At the DFT (r2SCAN) level, the silicon–silicon complex (Si_Hf–Si_Hf) in HfO2 in Pca2_1, no. 29 (charge -2, C1 symmetry, local vibrational mode: the highest of 7) (remark: its lab check passed, but had no case like this) shows a harmonic isotope shift for ²⁸Si → ³⁰Si at both Si atoms of the defect of -11.9 cm^-1.
According to DFT (r2SCAN), Ge on Zr's site next to interstitial O in monoclinic ZrO2 in P21/c (charge +1, C1 symmetry, local vibrational mode: the only one, mainly a stretch of O-O) (remark: its lab check passed, but had no case like this) has a Δω_harm (¹⁶O → ¹⁸O at the defect O) of -31.6 cm^-1 and an isotopic shift in harmonic frequency on substituting ¹⁸O for ¹⁶O at a site 1.34 Å from the defect's O of -29.8 cm^-1.
According to DFT (r2SCAN), C on S's site next to C on S's site in 2H-MoS2 in P63/mmc (2H polytype, at the measured lattice, charge 0, D3h symmetry, local vibrational mode: the 5th highest of 5, mostly of atoms other than the defect's C and C, in a phonon gap) (remark: its lab check passed, but had no case like this) has a Δω_harm (¹²C→¹³C at both defect C atoms) of -0.5 cm^-1.
At the DFT (r2SCAN) level, the boron–magnesium complex (B_Si–Mg_Si) in 4H-CSi in P6_3mc, no. 186 (4H polytype, charge -2, C1 symmetry, local vibrational mode: the 3rd highest of 3, mostly of atoms other than the defect's B, in a phonon gap) (remark: its lab check passed, but had no case like this) shows a Δω_harm (¹¹B→¹⁰B at defect B) of 1.9 cm^-1.
According to DFT (r2SCAN), the vacancy–hydrogen complex (V_As–H_i) in CuAu-I ordered As2GaIn in P-4m2, no. 115 (In and Ga in alternate (001) planes (the real alloy is mostly random), charge +2, C2v symmetry, local vibrational mode: the 3rd highest of 3, a bend or wag of H across its bonds to In and In) (remark: the structure may be metastable in r2SCAN) has a deuterium isotopic shift Δν in the harmonic approximation (D substituted for the defect H) of -161.1 cm^-1 and a harmonic frequency ratio r = ω(H)/ω(D) for deuterium substitution of the defect's hydrogen of 1.407.
At the DFT (r2SCAN) level, the gallium–lithium complex (Ga_Ge–Li_i) in diamond-cubic Ge (at the measured lattice, charge 0, C3v symmetry, local vibrational mode: the highest of 2, mainly a stretch of Ga-Li) shows a harmonic isotope shift for ⁷Li → ⁶Li substitution at the defect Li site of 25.3 cm^-1.